First-principles data

In4Ga2As3P3 (P1) by HSE (remark: doubtful: it includes the strain energy of another functional's geometry) → ΔH_mix relative to In2GaP3 (Imm2) and In2GaAs3 (Imm2) 9.026 meV per atom